Computed values

Task: estimate the r2SCAN meta-GGA result for an Ru atom inserted into amorphous W50Si20N30 (largest interstitial voids as initial sites, relaxed, arithmetic mean over sites) (remark: a learned potential made the glass).
Answer: QTAIM charge of Ru at the saddle point of the hop with the smallest migration barrier -0.56 e, Bader atomic volume of Ru at the saddle point of the lowest-barrier jump 16.6 Å^3, atomic magnetic moment of Ru at the saddle of the minimum-barrier hop 0.0 Bohr magnetons and nearest-neighbor distance of Ru at the saddle point of the lowest-barrier hop 2.12 Å

Task: estimate the transition-state theory on rev-vdW-DF2//r2SCAN+rVV10 result for the reaction Zn (adatom) + In (top layer) → Zn (top layer) + In (adatom) (an adatom's exchange into the top layer) on bare InP(110) surface (in-plane supercell area 1.47 nm²) (remark: not checked against measurements).
Answer: log₁₀ of the first-order rate constant for barrier crossing at 400 °C, in s⁻¹ 4.9, log₁₀ of the first-order rate constant for barrier crossing at 550 °C, in s⁻¹ 6.4 and log₁₀ of the first-order rate constant for barrier crossing at 700 °C, in s⁻¹ 7.4

Q: What does r2SCAN meta-GGA give for Nb (No. 229) ([110] tensile deformation with full transverse and shear relaxation) (remark: the structure may change to another form before the highest stress)?
A: The volumetric strain at a tensile strain of 3.1% is 0.2 %, the volumetric strain at a tensile strain of 3.8% is 0.3 %, the volumetric strain at a tensile strain of 5% is 0.6 %, the volumetric strain at a tensile strain of 7.5% is 1.4 %, the volumetric strain at a tensile strain of 10% is 2.4 % and the volumetric strain at a tensile strain of 12.5% is 3.6 %.

Task: estimate the PBE0-D3(BJ)//ωB97X-D3(BJ) result for the gas-phase dissociative electron attachment e⁻ + SeMe(SiH3) → Se(SiH3) + CH3⁻ (remark: not checked against measurements).
Answer: Eth (thermochemical, 0 K) 2.70 eV

Task: estimate the PBEsol ΔSCF on r2SCAN+rVV10 geometries result for an F atom (in C5HF6O2; bonded to C; one of 6 alike) of reacted hexafluoroacetylacetone (enol) (split into C5HF6O2 (on Hf) and H (on O)) on a-HfO2 (6.7 OH/nm²) (θ = 0.84 nm⁻²) (remark: its lab check passed, but had no case like this; one small patch, and a learned potential made the glass; other products may be lower).
Answer: F 1s XPS peak position on a binding-energy scale zeroed at the adsorbate-free surface's vacuum level and calibrated with one measured line 692.64 eV

Q: What does r2SCAN meta-GGA give for an intact O2 molecule in the interstitial space of amorphous In–Ga–Zn oxide (In/Ga/Zn = 5/1/6) (at a site beside a void where it rests at charge 0 as a triplet O2 molecule, with O bonded to In at 2.64 Å, and O bonded to Zn at 2.29 Å, Zn at 2.38 Å) (remark: a learned potential made the glass; not checked against measurements, and a related check on crystals missed; one site in one model; includes a lasting rearrangement of the glass)?
A: The (0/2−) transition level below the conduction band is 0.42 eV, the (0/1−) acceptor level below the conduction band is 0.40 eV and the (1−/2−) double acceptor level below the conduction band is 0.45 eV.

Task: estimate the PBEsol (partly with r2SCAN force constants) + T-matrix and Boltzmann transport result for selenium at a substitutional site (Se_Si) in diamond cubic Si (No. 227) (q = +1, S = 1/2, no scattering by free electrons or holes) (remark: the same calculation in r2SCAN missed its lab check on dopants that give free carriers; leaves out scattering by the defect's spin or reorientation; rough, as it's largely extrapolated to long waves; from a small supercell, whose images affect the defect strongly).
Answer: phononic thermal conductivity at 300 K with 1 × 10²¹ defects per cubic centimetre 25.3 W/mK

Q: What does r2SCAN with semicore states give for an O atom (bonded to 2 In and 1 Zn at 1.93 to 2.10 Å) in amorphous indium zinc oxide with an atomic In:Zn ratio of 1:1 (no defects, quench #4) (remark: such values missed their lab check; a learned potential made the glass)?
A: The oxygen-17 quadrupolar coupling C_Q is 4.87 MHz.

Q: What does B3LYP-D4/C-PCM with no outer waters give for [Sr(C2O4)(H2O)6](aq) (square antiprismatic, singlet, ligand bound by 2 carboxyl O; ligand, in any protonation state: oxalate)?
A: The length of the O–H bond to the most positive H atom is 0.970 Å, the zero point energy EZP is 431.5 kJ/mol and the coordination number of the Sr center is 8.

Task: estimate the TASK on r2SCAN geometries result for Cd-substituted InP (F-43m, 3.12% Cd occupancy on the In site, 6.1×10²⁰ cm⁻³) (ordered neutral dopants, r2SCAN+rVV10 lattice parameters of the pristine host, spin-orbit coupling neglected) (remark: not checked against measurements).
Answer: hole–dopant scattering potential (rms matrix element × cell volume) for states 0.53 Å⁻¹ apart and 0.23 eV from the band edge 58 eV Å³

Task: estimate the r2SCAN-D4//PBE0-D3(BJ) result for the gas-phase reaction [Al(vinyl)Cl2]2 → 2 Al(vinyl)Cl2 (remark: not checked against measurements).
Answer: ΔH_298K of dissociation 121.3 kJ/mol

Q: What does DFT (PBEsol) give for the MnP-type NiSi(010) / 7 atomic planes of N-terminated rock-salt TaN(111) / MnP-type NiSi(010) junction (listed from the bottom up, matched at 3:10:3 surface cells, strained by up to 2.3%, each crystal's close-packed rows turned from the last one's by 7° then 7°) (remark: the same calculation in r2SCAN missed its lab check; an idealized interface; a layer is distorted or partly rebuilt)?
A: The Wad (TaN/upper NiSi) is 1.80 J m⁻².

Q: What does ωB97M-V//ωB97X-D3(BJ) give for gaseous PtCl3 (name: platinum trichloride)?
A: The energy change of the cation on relaxation from the neutral geometry is -0.47 eV and the E(anion//anion) − E(anion//neutral) is -0.17 eV.

Task: estimate the PBEsol ΔSCF on r2SCAN+rVV10 geometries result for a surface Zn atom (bonded to 3 O, and to N of the adsorbate; 1.7 Å below the adsorbate-free surface's top heavy atom) beside intact adsorbed aniline on clean amorphous InGaZnO4 surface (θ = 0.86 nm⁻²) (remark: its lab check passed, but had no case like this; one small patch, and a learned potential made the glass).
Answer: Zn 2p3/2 BE shift from the substrate signal 0.30 eV

Task: estimate the harmonic transition-state theory on optB88-vdW//rev-vdW-DF2 result for SiCl2I2* dissociation to SiClI2* + Cl* on Si-terminated IrSi(011) (cell axes ordered b < a < c) (remark: the same calculation in rev-vdW-DF2 missed its lab check on barriers; only an estimate, as no saddle converged).
Answer: log10 of the rate constant of the forward reaction in s⁻¹ at 200 °C 7.8, log10 of the rate constant of the forward reaction in s⁻¹ at 300 °C 8.8, log10 of the rate constant of the forward reaction in s⁻¹ at 400 °C 9.5, log10 of the reverse rate coefficient in s⁻¹ per surface site at 300 °C, for unit coverages of the reacting species -6.1 and common logarithm of the reaction probability per molecule striking the surface from the gas at 300 °C -1.0

Q: What does optB88-vdW//r2SCAN+rVV10 give for dicarbonyl(methylcyclopentadienyl)(nitrosyl)molybdenum adsorbed on a full inhibitor layer of bis(dimethylamino)dimethylsilane (bound by SiMe2(NMe2)2 → SiC4H12N* + C2H6N*; 1.1 per nm²), less one molecule per cell, on bare TiN(100) surface (in-plane cell area 1.78 nm²) (remark: not checked against measurements; its electronic state is in doubt)?
A: The non-dissociative adsorption energy (negative if bound) is -2.77 eV.

Task: estimate the DFT (PBEsol) result for diffusion of the interstitial O in bulk Al3Sc (remark: the same calculation in r2SCAN missed its lab check).
Answer: migration energy 0.43 eV

Q: What does ωB97M-V/SMD//B3LYP-D4 give for the second transition state in the aqueous cleavage of the Si-O bond of SiH2(OSiH3)-OSiH3 (a cluster model of hydrogen silsesquioxane) by water (3 further explicit waters, in pure water, associative path; at this point: H transfer)?
A: The Si–O(leaving group) Wiberg bond index is 0.54, the net atomic charge of the silicon centre from intrinsic atomic orbitals is 1.36 e and the IAO atomic charge on the departing O atom is -1.06 e.

Q: What does scalar-relativistic ωB97M-V give for the isolated neutral He–Re diatomic system (lowest electronic state found, head-on collision, vs. center-of-mass energy) (remark: not checked against measurements; lacks spin-orbit coupling, which matters here)?
A: The distance of closest approach r0 at E = 1 eV is 1.982 Å, the distance of closest approach r0 at E = 3 eV is 1.542 Å, the distance of closest approach r0 at E = 10 eV is 1.165 Å, the distance of closest approach r0 at E = 30 eV is 0.917 Å and the distance of closest approach r0 at E = 100 eV is 0.667 Å.

Q: What does r2SCAN meta-GGA give for Al on Ga's site in β-Ga2O3 (C2/m) (tetrahedral Ga site, neutral)?
A: The on-site force constant of Al along the softest direction is 22.8 eV/Å², the on-site force constant of Al along the intermediate principal axis is 27.0 eV/Å² and the on-site force constant of Al along the stiffest direction is 29.8 eV/Å².

Task: estimate the optB88-vdW//rev-vdW-DF2 result for SiClF3 on Co/Si-terminated CoSi(100) (remark: the same calculation in rev-vdW-DF2 missed its lab check on binding energies).
Answer: adsorption free energy in the harmonic approximation at 200 °C and 10 Pa 0.71 eV, adsorption free energy in the harmonic approximation at 300 °C and 10 Pa 0.95 eV and adsorption free energy in the harmonic approximation at 400 °C and 10 Pa 1.18 eV

Q: What does rev-vdW-DF2 on r2SCAN+rVV10 geometries give for the reaction Si-O + CH3OH → Si-OCH3 + H-O of one molecule with one Si-O bond in amorphous SiO2 (at one 1.63 Å bond picked as typical, with the attacked Si bonded to 4 O, and the leaving O to 2 Si at an angle of 126° to the bond) (remark: not checked against measurements; a learned potential made the glass)?
A: The initial-state energy (molecule next to the bond) referenced to the free gas and the bare glass is 0.29 eV.

Q: What does optB88-vdW on rev-vdW-DF2 geometries give for an ordered monolayer of the carboxylic acid C11H5F17O2 (R-COOH → RCOO* + ½ H2, R = 1H,1H,2H,2H-perfluorodecyl) on pristine (110) facet of Mo (surface density 2.86 molecules per nm², 1 in each cell) (remark: this kind of calculation missed its lab check; such changes were mostly too negative; noisy by about 0.05 eV; a carboxylate has bent over, and binds through its carbon too)?
A: The work-function modification Δϕ due to the coating is 0.75 eV.

Q: What does r2SCAN meta-GGA give for an O atom (bonded to 4 In; 2.78 Å from the defect) at interstitial H (charge -1; as H on metal; nearest metals In at 1.9 Å, In at 1.9 Å, In at 2.6 Å, In at 2.6 Å and In at 3.8 Å) in In2O3 in the amorphous phase (remark: not checked against measurements; a learned potential made the glass; usually not the lowest form at this charge; without the cell's charged background, about 0.2 eV higher per unit of positive charge; with the core hole its sign may differ)?
A: The initial-state ΔBE(O 1s) vs. the O mean in the defect-free film is -0.01 eV and the O 1s BE shift (initial state only, same atom, defective minus pristine) is -0.24 eV.

Task: estimate the binary-encounter-Bethe (BEB) theory on Hartree-Fock orbitals with an ωB97M-V threshold result for gaseous Hf(NMe2)3(NEtMe) (name: tris(dimethylamido)(ethylmethylamido)hafnium) (remark: not checked against measurements; Hartree-Fock's electronic state may differ from DFT's).
Answer: Maxwellian electron-impact ionization rate coefficient at Te = 2 eV 1.6e-15 m³/s, Maxwellian electron-impact ionization rate coefficient at Te = 3 eV 9.7e-15 m³/s, Maxwellian electron-impact ionization rate coefficient at Te = 5 eV 5.4e-14 m³/s and Maxwellian electron-impact ionization rate coefficient at Te = 10 eV 2.6e-13 m³/s

Q: What does RPBE on rescaled r2SCAN geometries give for the substitutional Ag-F pair (both on Cu sites) in Cu (No. 225) (108-site cell, d_pair = 3.02 Å, site-to-site distance 3.57 Å, 4 host neighbors in common) (remark: the same calculation in r2SCAN missed its lab check on indium's pairs in Cu and Ag)?
A: The binding energy Eb (positive values indicate an attractive interaction) is 0.021 eV.

Task: estimate the HSE06-D3//r2SCAN+rVV10 result for TiCl4 on an initially clean, non-crystalline Al2O3 surface (coverage 0.90 per nm², reacted: split into TiCl3 (on Al and O) and Cl (on Al), 1 Ti-Cl bond opened) (remark: not checked against measurements; one small patch, and a learned potential made the glass; other products may be lower).
Answer: reactive adsorption energy relative to the gas-phase molecule (negative = exothermic) -3.29 eV

Q: What does a mean-field microkinetic model on optB88-vdW//rev-vdW-DF2 (worse than guessing on published processes) give for O3-based thermal ALD of ruthenium from [Ru(acac)2(CO)2] on Ru(0001) (doses: 10 Pa for 2 s then 100 Pa for 10 s, with 5 s purges, acac: acetylacetonate) (remark: this model missed its lab check; the model has no sink for the precursor's carbon, so any that stays limits growth; no growth of Ru, with solid RuO2 favoured; that may be false, as this functional puts deposition too far uphill)?
A: The net number of Ru atoms deposited per unit area per cycle at 100 °C is 0.00 atoms/nm².

Task: estimate the PBEsol on r2SCAN+rVV10 geometries result for a vacancy of N at the 180° domain wall on (10-10) in wurtzite AlN (the zigzag inversion boundary IDB*, charge +1, one defect per 185 Å² of wall) (remark: not checked against measurements; uncorrected for its images' field, which can attract the wall).
Answer: defect–domain-wall binding energy (positive = attractive) 0.204 eV and abs(E_domain 1 − E_domain 2) of the defect 0.000 eV

Q: What does LAK on r2SCAN geometries give for an O atom (bonded to 2 In, 1 Ga and 1 Zn; 3.07 Å from the defect) at an O vacancy holding two H (charge +2; as one H on metal and a hydroxyl; the missing O was bonded to 3 In; nearest metals In at 2.1 Å, In at 2.5 Å, Zn at 2.8 Å, In at 2.9 Å and Zn at 3.4 Å) in amorphous In-Ga-Zn-O (In:Ga:Zn = 4:2:3) (remark: such values missed their lab check; a learned potential made the glass)?
A: The oxygen-17 quadrupolar coupling C_Q is 2.57 MHz.

Q: What does HSE06 hybrid DFT give for defect complex V_O + 2 F near the heterointerface of a monoclinic HfO2(001) film on amorphous SiO2 (distance to interface 1 = 0.2 Å, in m-HfO2) (remark: one site in one model)?
A: The integrated spin density in charge state -1 is 1 Bohr magnetons and the largest Hirshfeld atomic magnetic moment, on Si, in charge state -1 is 0.64 Bohr magnetons.

Task: estimate the r2SCAN+rVV10//rev-vdW-DF2 result for the decomposition of surface-bound SiF2N(CH3)2 to surface-bound N(CH3)2 and SiF2 on silicon-terminated Mo3Si(110) (remark: not checked against measurements).
Answer: reaction energy at infinite separation of the adsorbed species 0.74 eV